First-principles data

Within PBEsol, the (010) face of monoclinic Mg2Nb2O7 (space group C2/m) (4.4 Å film) is found to have an ionization energy of 6.58 eV. tetragonal Pt3RhRu4 (space group P4mm) was studied in PBEsol, where its elastic constant C33 equals 477.1 GPa, its elastic constant C44 equals 174.3 GPa, its Poisson's ratio (Hill average) equals 0.276, its longitudinal speed of sound in a polycrystal equals 5.725 km/s, its transverse speed of sound in a polycrystal equals 3.185 km/s and its elastic Debye temperature equals 438.3 K. Within r2SCAN, Zn replacing Pt (Zn_Pt) in cubic PtRh7 (space group Fm-3m) (1 in 4) is found to have a density of states within about 0.4 eV of the Fermi level of 1.326 states/eV per atom. Within r²SCAN+D3(BJ), Nb replacing In (Nb_In) in hexagonal GaInS3 (space group P61) (1 in 6) is found to have a net spin moment of the cell of 2 μB and a largest spin moment on one atom of 1.228 μB.